DFT results

OsReO6, isolated sheet, +0.8% in-plane biaxial strain by PBEsol (remark: doubtful) → work function 6.05 eV
NbSeTe, isolated sheet by PBEsol (remark: doubtful) → work function 5.08 eV
ZrSe2, sheet, on the lattice of ZrS2 by PBEsol → work function 5.29 eV
ZrSiTe, isolated sheet, uniaxial strain of +1% parallel to the shortest primitive vector by PBEsol → work function 4.78 eV
TiSSe, isolated sheet, uniaxial strain of +2% in the sheet plane, transverse to the shortest primitive vector by PBEsol → work function 5.45 eV
TaMoS2Se2, isolated sheet, ε = +4% along the shortest lattice translation, zero transverse strain by BEEF-vdW (remark: doubtful) → work function 6.16 eV
NbS2, isolated sheet, ΔL/L0 = +2% along the in-plane direction orthogonal to a shortest lattice vector, other dimensions clamped by PBEsol → work function 5.35 eV
Ti2MoS6, isolated sheet by PBEsol → work function 6.04 eV
NbSnSe4, isolated sheet, +3% in-plane biaxial strain by r2SCAN+SOC → work function 5.68 eV
TaS2, isolated sheet, ΔL/L0 = +2.4% along the in-plane direction orthogonal to a shortest lattice vector, other dimensions clamped by WC → work function 6.08 eV
Sn2SeTe, isolated sheet, -1.2% in-plane biaxial strain by LDA (remark: doubtful) → work function 3.91 eV
TiSn2Se6, isolated sheet, +4% in-plane biaxial strain by PBEsol → work function 5.90 eV
Nb2S3Te, isolated sheet, ε = +1.6% along the shortest lattice translation, zero transverse strain by HSE06 (remark: doubtful) → work function 6.04 eV
ZrSnSe4, sheet, -1% biaxial strain in its plane by LDA (remark: doubtful) → work function 6.10 eV
HfTaS2Se2, isolated sheet, +1.2% in-plane biaxial strain by r2SCAN → work function 5.04 eV
HfZrTaS6, isolated sheet, -1.2% in-plane biaxial strain by HSE06 (remark: doubtful) → work function 5.27 eV
WReSe4, isolated sheet by rev-vdW-DF2 → work function 4.36 eV
W3ZrS7Se, sheet by PBEsol (remark: doubtful) → work function 5.69 eV
HfZrS2Te2, isolated sheet, uniaxial strain of +1.5% in the sheet plane, transverse to the shortest primitive vector by r2SCAN+rVV10 (remark: doubtful) → work function 5.06 eV
HfSnSSe3, isolated sheet, with the lattice vectors of TiSnSSe3 by LDA (remark: doubtful) → work function 5.92 eV
MoReS4, sheet by r2SCAN → work function 4.53 eV
VS2, isolated sheet, with the lattice vectors of TaS2 by PBEsol → work function 5.68 eV
Mo4Se3Te5, isolated sheet by PBEsol (remark: doubtful) → work function 4.98 eV
GeSeTe, isolated sheet, -1% in-plane biaxial strain by MS2 (remark: doubtful) → work function 5.04 eV
WSnSeS3, isolated sheet, with the lattice vectors of WReSeS3 by r2SCAN+rVV10 (remark: doubtful) → work function 5.57 eV
AgF, isolated sheet, -1% in-plane biaxial strain by AM05 → work function 6.29 eV
H2CoO2, sheet, spins parallel by rev-vdW-DF2+SOC → work function 2.17 eV
WReSeS3, isolated sheet, ε = +2% along the shortest lattice translation, zero transverse strain by PBEsol (remark: doubtful) → work function 4.13 eV
ZrSnS2Se2, isolated sheet, +0.5% in-plane biaxial strain by PBEsol (remark: doubtful) → work function 6.11 eV
HfSn2Te6, isolated sheet by HSE06 (remark: doubtful: this k-mesh is coarse for a metal) → work function 5.38 eV
CoI2, isolated sheet, with the lattice vectors of CdI2 by PBEsol → work function 5.66 eV
MoReSe4, isolated sheet, uniaxial strain of +0.5% parallel to the shortest primitive vector by WC → work function 4.54 eV